First-principles data

rev-vdW-DF2//r²SCAN+rVV10 run on initially clean Au(111) after adsorption of 1.1 Cl atoms per nm², reaction 1/2 Cl2(g) → Cl(surface), 0.87 nm^2 surface supercell (remark: r2SCAN+rVV10 missed its lab check) finished: average ΔE of reaction over the coverage range from zero to the present coverage = -1.05 eV
PBEsol run on F diffusion along the coincidence interface of Mo(110) with Si-terminated 3C-SiC(111), matched at 6:5 surface cells, rotated by 19.5°, SiC strained by 2.3% and 0.2% (remark: the same calculation in r2SCAN missed its lab check; an idealized interface) finished: activation energy Q for diffusion parallel to [1̄11], incl. any defect formation = 1.21 eV, activation energy Q for diffusion parallel to [11̄2], incl. any defect formation = 1.75 eV, activation energy in the easiest direction minus the bulk value = 0.56 eV, segregation-corrected activation energy difference, Q_gb + E_seg − Q_bulk (easiest direction) = -1.81 eV